Relaxed structures from a DFT study of Be on Ga's site at the Ga core of the perfect 60° dislocation in GaAs (F-43m)

They can include metastable forms and reference structures, such as a clean host or a free molecule. Learned potentials proposed many of the starting structures, and made any amorphous part.

The defect in the dipole's cell (As288BeGa287, charge -1), relaxed in r2SCAN:
576
Lattice="18.9511 -19.7375 -0.8986 22.6495 19.7375 0.508 0 0 16.0337" pbc="T T T"
As 24.842 -0.408 -0.229
As 23.025 -3.696 0.011
Ga 18.337 -2.878 -0.002
Ga 25.33 -2.843 0.011
Ga 23.185 -6.16 0.14
As 16.101 -3.754 0.086
As 20.643 -16.86 0.211
Ga 23.023 -16.025 0.207
As 23.189 -13.557 0.237
As 25.608 -10.27 0.231
Ga 20.928 -9.448 0.223
As 20.878 -6.987 0.163
As 27.961 -6.912 0.206
Ga 16.266 -6.194 0.224
As 30.339 -3.424 0.186
Ga 16.115 -16.037 0.269
As 16.274 -13.582 0.328
Ga 25.554 -12.762 0.252
Ga 18.577 -12.741 0.267
As 18.624 -10.284 0.267
Ga 27.955 -9.432 0.27
Ga 30.302 -5.978 0.271
Ga 14.064 -9.483 0.387
As 14.011 -7.06 0.39
Ga 11.644 -3.022 0.415
As 11.139 -0.647 0.381
As 11.782 -10.292 0.512
Ga 32.877 -2.723 0.492
Ga 9.472 -6.375 0.621
As 7.161 -7.056 0.727
As 9.47 -3.99 0.745
As 40.423 -0.436 0.664
As 33.485 -0.303 0.731
Ga 35.896 0.447 0.691
As 36.454 2.87 0.838
Ga 5.169 -2.859 0.877
Ga 1.195 0.441 1.049
As 29.835 3.147 1.033
Ga 32.088 3.964 1.003
Ga 34.431 7.038 0.961
As 5.707 -0.441 1.074
Ga 8.132 0.33 1.068
As 8.822 2.743 1.139
As 32.124 6.356 1.054
Ga 27.594 7.042 1.189
Ga 29.811 10.271 1.161
Ga 11.359 3.452 1.267
As 11.316 6.005 1.251
Ga 13.654 6.926 1.327
As 13.659 9.448 1.276
As 27.527 9.471 1.254
Ga 16.005 10.274 1.349
Ga 25.335 13.583 1.341
Ga 25.486 3.731 1.364
As 18.41 6.153 1.409
As 25.329 6.182 1.353
Ga 20.719 6.979 1.403
As 20.673 9.442 1.377
Ga 22.981 10.276 1.351
As 23.03 12.734 1.381
As 16.065 12.762 1.354
Ga 18.426 13.558 1.397
As 25.503 16.037 1.421
As 14.448 -0.542 1.547
As 16.257 2.836 1.464
As 23.236 2.868 1.499
Ga 18.562 3.686 1.492
As 18.621 16.023 1.458
Ga 20.996 16.864 1.466
As 21.37 -0.435 1.75
Ga 16.678 0.387 1.669
Ga 23.627 0.43 1.727
As 28.281 -0.334 1.76
As 19.523 -3.713 2.024
Ga 21.799 -2.875 1.984
Ga 30.248 0.989 2.019
As 26.612 -3.642 2.06
Ga 14.933 -2.929 2.072
Ga 28.954 -2.738 2.115
Ga 19.533 -16.023 2.223
Ga 22.038 -12.732 2.242
As 22.094 -10.266 2.229
Ga 24.424 -9.447 2.224
As 17.422 -7.013 2.228
As 24.392 -6.97 2.16
Ga 19.699 -6.168 2.159
Ga 26.719 -6.122 2.184
As 17.196 -16.883 2.26
As 19.709 -13.564 2.263
Ga 15.176 -12.731 2.346
As 29.12 -10.314 2.294
Ga 17.481 -9.459 2.276
As 31.477 -6.881 2.306
As 15.198 -10.295 2.375
Ga 12.868 -6.267 2.412
As 12.75 -3.853 2.399
Ga 10.634 -9.526 2.539
Ga 33.856 -6.115 2.453
As 34.014 -3.631 2.502
As 10.613 -7.126 2.599
Ga 36.45 -2.859 2.569
As 36.962 -0.428 2.683
Ga 39.345 0.421 2.677
Ga 6.074 -6.213 2.754
Ga 8.46 -3.097 2.791
Ga 32.532 0.743 2.776
As 6.158 -3.78 2.856
Ga 35.444 3.79 2.858
As 35.535 6.212 2.943
As 2.268 -0.416 3.047
As 33.154 3.093 2.971
As 9.047 -0.729 3.094
Ga 4.647 0.436 3.077
As 5.203 2.864 3.108
Ga 7.653 3.621 3.138
Ga 28.778 3.889 3.119
Ga 30.992 7.106 3.083
As 30.962 9.511 3.146
As 7.76 6.114 3.162
As 28.715 6.301 3.215
Ga 10.14 6.894 3.234
As 12.67 2.707 3.31
As 24.117 9.45 3.348
Ga 12.489 10.326 3.258
Ga 26.403 10.29 3.271
As 26.428 12.731 3.327
Ga 13.149 0.236 3.431
As 26.602 2.918 3.413
Ga 14.992 3.637 3.425
As 14.881 6.124 3.356
As 21.89 6.159 3.413
Ga 17.211 6.966 3.399
Ga 24.174 6.999 3.353
As 17.182 9.445 3.362
Ga 19.514 10.262 3.381
As 19.574 12.729 3.399
Ga 21.904 13.562 3.395
Ga 24.433 16.887 3.441
As 19.777 2.861 3.52
Ga 22.057 3.703 3.486
As 22.097 16.021 3.46
As 17.903 -0.443 3.721
Ga 20.164 0.414 3.712
Ga 27.051 0.508 3.712
As 24.829 -0.426 3.778
As 23.019 -3.704 4.019
Ga 18.338 -2.878 4.006
Ga 25.325 -2.86 4.019
Ga 23.182 -6.166 4.149
As 16.102 -3.753 4.094
As 20.642 -16.86 4.22
Ga 23.023 -16.025 4.216
As 23.189 -13.557 4.245
As 25.608 -10.271 4.239
Ga 20.927 -9.451 4.231
As 20.876 -6.99 4.171
As 27.96 -6.913 4.213
Ga 16.267 -6.194 4.232
As 30.339 -3.426 4.193
Ga 16.112 -16.037 4.276
As 16.272 -13.582 4.336
Ga 25.553 -12.763 4.26
Ga 18.576 -12.742 4.275
As 18.623 -10.285 4.276
Ga 27.954 -9.433 4.278
Ga 30.302 -5.981 4.279
Ga 14.066 -9.482 4.395
As 14.012 -7.059 4.399
Ga 11.644 -3.021 4.424
As 11.139 -0.645 4.39
As 11.783 -10.29 4.521
Ga 32.875 -2.729 4.5
Ga 9.473 -6.373 4.63
As 7.161 -7.054 4.735
As 40.422 -0.436 4.672
As 33.485 -0.306 4.734
Ga 35.898 0.448 4.697
As 9.47 -3.989 4.753
As 36.449 2.871 4.843
Ga 5.17 -2.859 4.885
Ga 32.132 3.969 5.015
Ga 34.439 7.041 4.97
As 5.707 -0.441 5.082
Ga 8.133 0.33 5.076
Ga 1.194 0.44 5.057
As 8.823 2.744 5.148
As 29.894 3.117 5.143
As 32.128 6.358 5.07
Ga 27.572 7.062 5.24
Ga 29.815 10.274 5.172
Ga 11.359 3.452 5.275
As 11.316 6.004 5.259
Ga 13.654 6.926 5.336
As 13.659 9.448 5.284
As 27.525 9.486 5.266
Ga 25.335 13.581 5.348
Ga 25.458 3.739 5.414
As 18.41 6.153 5.417
As 25.319 6.185 5.361
Ga 20.719 6.979 5.412
As 20.674 9.442 5.386
Ga 16.005 10.274 5.358
Ga 22.98 10.276 5.359
As 23.03 12.734 5.39
As 16.065 12.763 5.362
Ga 18.426 13.558 5.406
As 25.504 16.036 5.428
As 16.258 2.836 5.472
As 23.218 2.862 5.513
Ga 18.564 3.686 5.5
As 18.621 16.023 5.466
Ga 20.996 16.863 5.475
As 14.448 -0.542 5.556
Ga 16.678 0.387 5.677
Ga 23.626 0.424 5.739
As 21.368 -0.438 5.758
As 28.274 -0.353 5.777
As 19.521 -3.715 6.033
Ga 21.797 -2.878 5.994
As 26.607 -3.651 6.07
Ga 14.933 -2.929 6.08
Ga 28.953 -2.76 6.127
Ga 30.266 0.915 6.065
Ga 19.53 -16.024 6.232
Ga 22.037 -12.733 6.25
As 22.093 -10.267 6.238
Ga 24.423 -9.45 6.233
As 17.421 -7.013 6.236
As 24.39 -6.974 6.169
Ga 19.699 -6.17 6.168
Ga 26.718 -6.129 6.193
As 17.191 -16.882 6.268
As 19.707 -13.565 6.272
As 29.119 -10.314 6.302
Ga 17.481 -9.46 6.285
As 31.477 -6.882 6.315
Ga 15.176 -12.731 6.355
As 15.198 -10.296 6.384
Ga 12.869 -6.267 6.421
As 12.751 -3.853 6.407
Ga 10.637 -9.524 6.549
Ga 33.856 -6.116 6.462
As 34.015 -3.631 6.511
As 10.613 -7.125 6.607
Ga 36.451 -2.859 6.577
As 36.96 -0.427 6.691
Ga 39.344 0.421 6.685
Ga 6.075 -6.212 6.764
Ga 8.46 -3.097 6.8
Ga 32.563 0.733 6.792
As 6.158 -3.779 6.864
Ga 35.454 3.788 6.872
As 33.163 3.088 6.993
As 35.536 6.211 6.954
As 9.046 -0.728 7.103
As 2.269 -0.418 7.055
Ga 4.647 0.435 7.085
As 5.204 2.864 7.116
Ga 7.653 3.621 7.146
Ga 30.996 7.11 7.1
Ga 28.765 3.9 7.181
As 7.76 6.114 7.17
As 28.718 6.308 7.238
Ga 10.14 6.893 7.242
As 30.964 9.514 7.157
As 12.671 2.707 7.318
Ga 12.489 10.325 7.267
Ga 26.399 10.297 7.288
As 26.427 12.735 7.337
Ga 13.15 0.236 7.439
As 26.599 2.913 7.433
Ga 14.994 3.637 7.433
As 14.882 6.124 7.364
As 21.888 6.158 7.423
Ga 17.212 6.966 7.408
Ga 24.171 7 7.372
As 17.183 9.444 7.371
As 24.116 9.451 7.358
Ga 19.514 10.262 7.39
As 19.574 12.728 7.407
Ga 21.904 13.562 7.404
Ga 24.434 16.885 7.449
As 19.772 2.859 7.531
Ga 22.049 3.702 7.504
As 22.098 16.021 7.469
As 17.902 -0.444 7.73
Ga 20.164 0.412 7.722
Ga 27.049 0.499 7.732
As 24.826 -0.43 7.789
As 23.018 -3.706 8.029
Ga 18.337 -2.879 8.015
Ga 25.324 -2.865 8.03
As 16.101 -3.754 8.103
As 20.642 -16.861 8.227
Ga 23.023 -16.026 8.224
As 25.608 -10.272 8.248
Ga 20.926 -9.452 8.24
As 20.875 -6.991 8.18
As 27.96 -6.916 8.223
Ga 16.267 -6.195 8.241
Ga 23.182 -6.168 8.158
As 30.339 -3.43 8.205
Ga 16.112 -16.037 8.288
As 16.272 -13.582 8.346
As 23.189 -13.558 8.253
Ga 25.553 -12.764 8.269
Ga 18.576 -12.742 8.284
As 18.622 -10.286 8.285
Ga 27.954 -9.435 8.287
Ga 30.302 -5.984 8.288
Ga 14.066 -9.483 8.404
As 14.012 -7.059 8.408
Ga 11.645 -3.021 8.432
As 11.139 -0.646 8.398
As 11.783 -10.291 8.531
Ga 32.878 -2.731 8.51
Ga 9.473 -6.373 8.64
As 7.161 -7.054 8.744
As 40.422 -0.436 8.68
Ga 35.905 0.447 8.71
As 9.47 -3.989 8.762
As 33.495 -0.311 8.755
Ga 5.169 -2.86 8.895
As 36.448 2.871 8.861
Ga 32.132 3.967 9.035
Ga 34.439 7.04 8.981
As 5.707 -0.442 9.091
Ga 8.133 0.329 9.085
Ga 1.194 0.44 9.065
As 32.127 6.357 9.084
As 8.822 2.743 9.156
As 29.894 3.12 9.185
Ga 29.815 10.274 9.186
Ga 11.359 3.452 9.284
As 11.316 6.004 9.268
Ga 13.654 6.925 9.344
Ga 27.57 7.065 9.268
As 13.659 9.448 9.292
As 27.524 9.488 9.278
Ga 25.459 3.737 9.441
As 18.41 6.152 9.426
As 25.318 6.183 9.374
Ga 20.72 6.978 9.424
As 20.674 9.441 9.395
Ga 16.005 10.273 9.366
Ga 22.98 10.276 9.371
As 23.03 12.734 9.399
As 16.065 12.762 9.371
Ga 18.426 13.558 9.414
Ga 25.336 13.579 9.361
As 25.504 16.034 9.438
As 16.259 2.836 9.482
As 23.219 2.861 9.526
Ga 18.565 3.686 9.513
As 18.621 16.023 9.474
Ga 20.996 16.864 9.483
As 14.448 -0.542 9.564
Ga 16.678 0.387 9.687
As 21.368 -0.438 9.768
As 28.272 -0.354 9.792
Ga 23.626 0.423 9.753
As 19.521 -3.715 10.042
Ga 21.797 -2.878 10.003
As 26.606 -3.652 10.08
Ga 14.933 -2.929 10.089
Ga 28.952 -2.761 10.137
Ga 30.265 0.91 10.083
Ga 19.533 -16.024 10.24
As 22.093 -10.267 10.246
Ga 24.423 -9.45 10.242
As 17.421 -7.014 10.245
As 24.39 -6.974 10.178
Ga 19.698 -6.17 10.176
Ga 26.717 -6.13 10.203
As 17.196 -16.883 10.277
As 19.708 -13.564 10.28
Ga 22.038 -12.733 10.258
As 29.119 -10.314 10.311
Ga 17.481 -9.461 10.294
As 31.477 -6.882 10.325
Ga 15.175 -12.732 10.365
As 15.197 -10.297 10.394
Ga 12.869 -6.267 10.43
As 12.75 -3.854 10.415
Ga 33.856 -6.117 10.47
As 34.016 -3.634 10.521
Ga 10.635 -9.526 10.559
As 10.613 -7.126 10.616
Ga 36.452 -2.859 10.585
As 36.965 -0.429 10.703
Ga 39.347 0.421 10.694
Ga 6.074 -6.214 10.774
Ga 8.46 -3.098 10.809
Ga 32.564 0.736 10.808
As 6.158 -3.78 10.873
Ga 35.44 3.787 10.888
As 33.147 3.093 11.02
As 35.534 6.21 10.965
As 9.046 -0.729 11.112
As 2.268 -0.416 11.063
Ga 4.647 0.435 11.093
As 5.204 2.864 11.124
Ga 30.99 7.106 11.118
Ga 7.653 3.621 11.155
Ga 28.783 3.89 11.248
As 7.76 6.114 11.179
As 30.963 9.511 11.167
As 12.67 2.706 11.327
As 28.714 6.304 11.256
Ga 10.14 6.893 11.251
Ga 12.489 10.324 11.276
Ga 26.404 10.287 11.308
As 26.429 12.729 11.349
Ga 13.149 0.235 11.448
Ga 14.992 3.637 11.442
As 14.881 6.124 11.372
As 21.891 6.157 11.433
Ga 17.211 6.966 11.417
Ga 24.175 6.999 11.39
As 17.182 9.444 11.379
As 24.117 9.45 11.368
Ga 19.514 10.262 11.399
As 19.573 12.729 11.415
Ga 21.904 13.562 11.412
As 19.779 2.861 11.543
As 26.603 2.918 11.453
Ga 22.06 3.701 11.523
As 22.097 16.022 11.477
Ga 24.433 16.886 11.457
As 17.903 -0.444 11.738
Ga 20.164 0.413 11.732
As 24.828 -0.428 11.8
Ga 27.051 0.505 11.752
As 23.019 -3.704 12.037
Ga 18.337 -2.878 12.024
Ga 25.325 -2.861 12.041
As 16.101 -3.754 12.111
As 20.643 -16.86 12.236
Ga 23.023 -16.025 12.233
Ga 20.926 -9.451 12.248
As 20.875 -6.99 12.189
As 27.96 -6.914 12.232
Ga 16.267 -6.195 12.25
Ga 23.182 -6.166 12.166
As 30.339 -3.427 12.214
Ga 16.115 -16.037 12.294
As 23.189 -13.557 12.262
Ga 25.554 -12.763 12.277
Ga 18.576 -12.742 12.292
As 18.623 -10.285 12.293
As 25.608 -10.271 12.256
Ga 27.954 -9.433 12.296
Ga 30.302 -5.981 12.298
As 16.273 -13.582 12.354
Ga 14.065 -9.483 12.413
As 14.011 -7.06 12.416
Ga 11.644 -3.022 12.441
As 11.139 -0.646 12.407
As 11.783 -10.291 12.54
Ga 32.879 -2.728 12.518
Ga 9.472 -6.375 12.649
As 40.424 -0.436 12.689
Ga 35.903 0.445 12.72
As 7.161 -7.056 12.753
As 9.47 -3.99 12.771
As 33.496 -0.31 12.767
Ga 5.169 -2.859 12.903
As 36.454 2.868 12.866
Ga 34.432 7.04 12.991
As 5.707 -0.441 13.099
Ga 8.133 0.329 13.094
Ga 1.195 0.441 13.073
Ga 32.082 3.967 13.058
As 32.125 6.359 13.1
As 8.822 2.743 13.164
Ga 29.811 10.271 13.197
As 29.821 3.228 13.322
Ga 11.359 3.451 13.292
As 11.316 6.004 13.276
Ga 27.596 7.036 13.321
As 13.659 9.448 13.301
As 27.529 9.466 13.294
As 18.41 6.152 13.434
As 25.327 6.179 13.382
Ga 13.654 6.926 13.353
Ga 20.72 6.979 13.432
As 20.673 9.442 13.403
Ga 16.005 10.273 13.375
Ga 22.98 10.276 13.38
As 23.029 12.734 13.407
As 16.065 12.762 13.38
Ga 18.427 13.558 13.422
Ga 25.335 13.582 13.367
As 25.503 16.037 13.446
As 16.257 2.836 13.489
As 23.241 2.868 13.542
Ga 18.562 3.686 13.519
Ga 25.496 3.731 13.491
As 18.621 16.022 13.483
Ga 20.996 16.864 13.491
As 14.447 -0.544 13.573
Ga 16.678 0.387 13.695
As 21.37 -0.435 13.776
As 28.282 -0.334 13.808
Ga 23.627 0.43 13.764
Ga 21.798 -2.875 14.012
As 19.523 -3.714 14.05
As 26.611 -3.643 14.088
Ga 14.931 -2.931 14.098
Ga 28.953 -2.739 14.143
Ga 30.24 0.996 14.074
Ga 19.533 -16.023 14.248
As 24.392 -6.97 14.187
Ga 19.699 -6.168 14.185
Ga 26.719 -6.123 14.211
As 17.196 -16.883 14.285
As 19.709 -13.564 14.289
Ga 22.038 -12.732 14.267
As 22.094 -10.266 14.255
As 29.119 -10.314 14.319
Ga 17.482 -9.46 14.302
Ga 24.424 -9.447 14.25
As 17.422 -7.013 14.254
As 31.477 -6.881 14.333
Ga 15.176 -12.731 14.372
As 15.199 -10.296 14.402
Ga 12.865 -6.271 14.438
As 12.749 -3.857 14.424
Ga 33.856 -6.116 14.479
As 34.015 -3.632 14.53
Ga 10.625 -9.536 14.567
As 10.609 -7.133 14.624
Ga 36.451 -2.859 14.594
As 36.965 -0.429 14.712
Ga 39.347 0.421 14.703
Ga 6.074 -6.212 14.781
Ga 8.46 -3.098 14.817
Ga 32.532 0.739 14.805
As 6.158 -3.779 14.881
Ga 35.448 3.789 14.889
As 33.163 3.089 15.011
As 35.537 6.212 14.97
As 9.046 -0.729 15.12
As 2.268 -0.416 15.072
Ga 4.647 0.436 15.102
As 5.204 2.864 15.133
Ga 30.933 7.081 15.12
Ga 7.653 3.621 15.163
Be 28.765 3.906 15.237
As 7.76 6.114 15.188
As 30.954 9.491 15.174
As 12.67 2.706 15.335
As 28.718 6.137 15.26
Ga 10.14 6.894 15.259
Ga 12.489 10.325 15.284
Ga 26.403 10.295 15.305
Ga 14.992 3.637 15.45
As 14.881 6.124 15.381
As 21.891 6.159 15.44
Ga 17.211 6.966 15.424
Ga 24.177 6.997 15.388
As 17.182 9.444 15.388
As 24.118 9.45 15.374
Ga 19.514 10.262 15.407
As 19.573 12.729 15.424
As 26.427 12.734 15.354
Ga 21.904 13.562 15.421
Ga 13.149 0.236 15.456
As 19.773 2.86 15.548
As 26.762 3.001 15.453
Ga 22.052 3.701 15.52
As 22.097 16.022 15.486
Ga 24.433 16.887 15.466
As 17.902 -0.444 15.746
Ga 20.163 0.413 15.738
Ga 27.047 0.574 15.742
